Calculations on Pt$_5$InSn (P4/mmm) with r2SCAN meta-GGA yield a mean Bader charge on platinum atoms of -0.45 e, a mean Bader charge on indium atoms of 1.18 e and a mean Bader charge on tin atoms of 1.07 e.
Calculations on KMg4Mn6O15 (Im-3m) with r²SCAN+U yield a mean Bader charge on potassium atoms of 0.90 e, a mean Bader charge on magnesium atoms of 1.76 e, a mean Bader charge on manganese atoms of 1.88 e and a mean Bader charge on oxygen atoms of -1.28 e.
Calculations on Ni$_5$B$_2$P (I4/mcm) with r2SCAN meta-GGA yield a mean Bader charge on nickel atoms of 0.20 e, a mean Bader charge on boron atoms of -0.27 e and a mean Bader charge on phosphorus atoms of -0.47 e.
Calculations on C$_3$H$_8$CoN$_2$O$_6$ (P2$_1$2$_1$2$_1$) with r²SCAN+U+rVV10 yield a mean Bader charge on nitrogen atoms of -0.78 e, a mean Bader charge on hydrogen atoms of 0.33 e, a mean Bader charge on cobalt atoms of 1.47 e, a mean Bader charge on carbon atoms of 1.70 e and a mean Bader charge on oxygen atoms of -1.28 e.
With r2SCAN meta-GGA, we obtain for Rh$_2$Be$_7$ (Cmcm) a mean Bader charge on rhodium atoms of -3.12 e and a mean Bader charge on beryllium atoms of 1.46 e.
With r²SCAN+rVV10, we obtain for ordered K$_{0.625}$Na$_{0.375}$I (R$\bar{3}$m) a mean Bader charge on potassium atoms of 0.82 e, a mean Bader charge on sodium atoms of 0.88 e and a mean Bader charge on iodine atoms of -0.84 e.
With r2SCAN meta-GGA, we obtain for CrPd15Zn4 (P4/mmm) a mean Bader charge on chromium atoms of 1.04 e, a mean Bader charge on palladium atoms of -0.22 e and a mean Bader charge on zinc atoms of 0.58 e.
With r²SCAN+rVV10, we obtain for C$_8$H$_{12}$ClNO$_6$ (P$\bar{1}$) a mean Bader charge on carbon atoms of 0.16 e, a mean Bader charge on hydrogen atoms of 0.26 e, a mean Bader charge on oxygen atoms of -1.11 e, a mean Bader charge on nitrogen atoms of -1.12 e and a mean Bader charge on chlorine atoms of 3.32 e.
With r2SCAN meta-GGA, we obtain for Zn$_2$V$_2$O$_7$ (zinc pyrovanadate) (P$\bar{1}$) a mean Bader charge on zinc atoms of 1.44 e, a mean Bader charge on vanadium atoms of 2.31 e and a mean Bader charge on oxygen atoms of -1.07 e.
With r2SCAN meta-GGA, we obtain for Ag$_2$ScO$_4$ (C2/c) a mean Bader charge on silver atoms of 0.99 e, a mean Bader charge on scandium atoms of 2.15 e and a mean Bader charge on oxygen atoms of -1.04 e.
With r2SCAN meta-GGA, we obtain for Ti$_6$Co$_5$Pd (Immm) a mean Bader charge on titanium atoms of 1.33 e, a mean Bader charge on cobalt atoms of -1.26 e and a mean Bader charge on palladium atoms of -1.67 e.
With r2SCAN meta-GGA, we obtain for GdV6Sn6 (P6/mmm) a mean Bader charge on gadolinium atoms of 1.41 e, a mean Bader charge on vanadium atoms of 0.55 e and a mean Bader charge on tin atoms of -0.79 e.
With r²SCAN+rVV10, we obtain for Ba$_3$B$_2$S$_6$ (C2/m) a mean Bader charge on barium atoms of 1.51 e, a mean Bader charge on boron atoms of 1.73 e and a mean Bader charge on sulfur atoms of -1.33 e.
Calculations on NiAuIn$_4$ (P4/mmm) with r2SCAN meta-GGA yield a mean Bader charge on nickel atoms of -0.61 e, a mean Bader charge on gold atoms of -1.09 e and a mean Bader charge on indium atoms of 0.43 e.
Calculations on Cs$_2$LaNpSe$_4$ (P$\bar{3}$m1) with r²SCAN+rVV10 yield a mean Bader charge on cesium atoms of 0.77 e, a mean Bader charge on lanthanum atoms of 1.85 e, a mean Bader charge on neptunium atoms of 1.81 e and a mean Bader charge on selenium atoms of -1.30 e.
With r²SCAN+rVV10, we obtain for C$_5$H$_6$BrNO$_4$S (P2$_1$/c) a mean Bader charge on carbon atoms of -0.03 e, a mean Bader charge on hydrogen atoms of 0.11 e, a mean Bader charge on oxygen atoms of -0.92 e, a mean Bader charge on nitrogen atoms of 0.48 e, a mean Bader charge on sulfur atoms of 2.66 e and a mean Bader charge on bromine atoms of 0.04 e.
With r²SCAN+rVV10, we obtain for KTlSiSe$_3$ (C2/m) a mean Bader charge on potassium atoms of 0.83 e, a mean Bader charge on thallium atoms of 0.55 e, a mean Bader charge on silicon atoms of 2.22 e and a mean Bader charge on selenium atoms of -1.20 e.
Calculations on ilmenite-type zinc metasilicate with r2SCAN meta-GGA yield a mean Bader charge on zinc atoms of 1.39 e, a mean Bader charge on silicon atoms of 3.32 e and a mean Bader charge on oxygen atoms of -1.57 e.
Calculations on NaReF$_8$ (P4/nmm) with r2SCAN meta-GGA yield a mean Bader charge on sodium atoms of 0.95 e, a mean Bader charge on rhenium atoms of 3.54 e and a mean Bader charge on fluorine atoms of -0.56 e.
Calculations on SrAgIn2 (R-3m) with r2SCAN meta-GGA yield a mean Bader charge on strontium atoms of 1.39 e, a mean Bader charge on silver atoms of -0.56 e and a mean Bader charge on indium atoms of -0.41 e.
Calculations on Sr$_2$Pb$_2$EuCu$_3$O$_8$ (P4/mmm) with r²SCAN+U yield a mean Bader charge on strontium atoms of 1.62 e, a mean Bader charge on lead atoms of 1.17 e, a mean Bader charge on europium atoms of 2.04 e, a mean Bader charge on copper atoms of 0.91 e and a mean Bader charge on oxygen atoms of -1.29 e.
With r²SCAN+rVV10, we obtain for Ca$_3$SbP (Pmma) a mean Bader charge on calcium atoms of 1.39 e, a mean Bader charge on antimony atoms of -2.06 e and a mean Bader charge on phosphorus atoms of -2.12 e.
With r2SCAN meta-GGA, we obtain for Ca$_3$Au$_4$In (R$\bar{3}$m) a mean Bader charge on calcium atoms of 1.41 e, a mean Bader charge on gold atoms of -1.14 e and a mean Bader charge on indium atoms of 0.33 e.
With r²SCAN+rVV10, we obtain for Ba$_2$Pt$_2$Sb (C2/c) a mean Bader charge on barium atoms of 1.23 e, a mean Bader charge on platinum atoms of -1.03 e and a mean Bader charge on antimony atoms of -0.39 e.
Calculations on C$_4$H$_{32}$Ca$_3$O$_{26}$P$_2$ (P$\bar{1}$) with r²SCAN+rVV10 yield a mean Bader charge on calcium atoms of 1.68 e, a mean Bader charge on hydrogen atoms of 0.60 e, a mean Bader charge on carbon atoms of 0.81 e, a mean Bader charge on phosphorus atoms of 3.64 e and a mean Bader charge on oxygen atoms of -1.33 e.
With r2SCAN meta-GGA, we obtain for Ca3Si2O6(OH)2·2H2O (Cc) a mean Bader charge on calcium atoms of 1.65 e, a mean Bader charge on hydrogen atoms of 0.63 e, a mean Bader charge on silicon atoms of 3.30 e and a mean Bader charge on oxygen atoms of -1.53 e.
With r²SCAN+U, we obtain for double perovskite BaLaMn$_2$O$_6$ a mean Bader charge on barium atoms of 1.57 e, a mean Bader charge on lanthanum atoms of 2.18 e, a mean Bader charge on manganese atoms of 1.89 e and a mean Bader charge on oxygen atoms of -1.26 e.
With r2SCAN meta-GGA, we obtain for Ca$_3$Zn$_8$Al$_3$ (Immm) a mean Bader charge on calcium atoms of 1.36 e, a mean Bader charge on zinc atoms of -0.62 e and a mean Bader charge on aluminum atoms of 0.30 e.
Calculations on Sc$_5$MgAl$_6$ (Immm) with r2SCAN meta-GGA yield a mean Bader charge on scandium atoms of 1.28 e, a mean Bader charge on magnesium atoms of 1.53 e and a mean Bader charge on aluminum atoms of -1.32 e.
Calculations on Cs$_2$WSe$_4$ (Pnma) with r²SCAN+rVV10 yield a mean Bader charge on cesium atoms of 0.81 e, a mean Bader charge on tungsten atoms of 1.48 e and a mean Bader charge on selenium atoms of -0.78 e.
Calculations on YTiSbO$_6$ (P312) with r2SCAN meta-GGA yield a mean Bader charge on yttrium atoms of 2.36 e, a mean Bader charge on titanium atoms of 2.36 e, a mean Bader charge on antimony atoms of 3.08 e and a mean Bader charge on oxygen atoms of -1.30 e.
Calculations on Ca$_3$Pd$_2$Ag$_7$ (R$\bar{3}$m) with r2SCAN meta-GGA yield a mean Bader charge on calcium atoms of 1.39 e, a mean Bader charge on palladium atoms of -0.51 e and a mean Bader charge on silver atoms of -0.45 e.